[PBEsol] Pd5In in R32: C33 = 286.6 GPa, C44 = 40.21 GPa, Hill-averaged Poisson ratio = 0.366, polycrystalline longitudinal sound velocity = 4.656 km/s, polycrystalline shear wave velocity = 2.141 km/s, θ_D from the mean sound velocity = 289.5 K
[HSE06] InCd2CuS4 in I-42m: formation energy per atom = -0.71 eV/atom
[r²SCAN] AuLaSO2 in P21, biaxial ε_∥ = -2.4%, (001) plane: strain energy = 6.936 meV/atom, average in-plane stress (σ_xx + σ_yy)/2 (tensile > 0) = -2.328 GPa
[mBEEF] Sn3Ru6TaZr2 in Cmmm: electronic DOS in a window of about ±0.4 eV centered on the Fermi energy = 0.513 states/eV per atom
[PBEsol] Sr4SbPBr2 in I-4m2 (remark: doubtful): static ε_r = 14.9
[PET-OMat-S (machine-learned potential)] GaB3As2PSb in Cm: compression modulus = 102 GPa
[r2SCAN+SOC] GaCdPdBa in R3m, [0001] axis strained uniaxially by +1%: electronic DOS in a window of about ±0.2 eV centered on the Fermi energy = 0.570 states/eV per atom, average v_F = 5.137 10⁵ m/s, strain energy = 0.253 meV/atom, σ_uniaxial (tensile > 0) = 0.370 GPa
[LDA+SOC] PtPb2 in Fm-3m: lowest zone-center optical phonon frequency (negative if imaginary) = 99.78 cm-1
[rVV10] AlNi2AgO4 in I-42m, at the lattice parameters of AgZn2AlO4: electronic DOS in a window of about ±0.2 eV centered on the Fermi energy = 0.340 states/eV per atom, spin polarization ratio near the Fermi energy = -99.13 %, maximum local spin moment = 1.518 Bohr magnetons
[SevenNet-l3i5 (machine-learned potential)] NiZrSi in Imma: compression modulus = 157 GPa
[r²SCAN] K3AuSeS in R3c: a-axis lattice constant = 8.772 angstrom, lattice constant c = 17.96 angstrom, ρ = 3.541 g/cm³, mean nearest-neighbour distance = 2.797 angstrom
[r²SCAN] Cu2Mo in P6/mmm: electronic DOS in a window of about ±0.2 eV centered on the Fermi energy = 0.871 states/eV per atom, average v_F = 3.001 10⁵ m/s, direction-averaged Drude plasma frequency = 5.503 eV, ħω_p,ab = 4.456 eV, product of resistivity and electron mean free path, averaged over directions = 7.849 10⁻¹⁶ Ω m², bulk resistivity × MFP, basal plane = 9.635 10⁻¹⁶ Ω m²
[PBEsol] HfGd3O in P-4m2: compression modulus = 82 GPa
[HSE06] Zn2Ni2LaMg in P-3m1 (remark: without LO-TO splitting): ω_max(Γ) = 263 cm-1
[HSE12] CuNa4RbO2Se in P4/mmm: compression modulus = 35 GPa
[r²SCAN] Ga3NSb2 in Cm: cell volume per atom = 21.8 Å³ per atom